Simulation summary

Q: What does ωB97X-D3(BJ) give for gaseous AsS2 (name: arsenic disulfide)?
A: The As–S distance (center to ligand) is 2.023 Å and the sulfur–arsenic–sulfur angle is 128 deg.

Task: estimate the ωB97X-D3(BJ) result for gaseous As(SH)3⁺ (doublet, cation of: tris(sulfanyl)arsine).
Answer: As–S distance (center to ligand) 2.162 Å, smallest S–As–S valence angle 107 deg and largest S–As–S bond angle 108 deg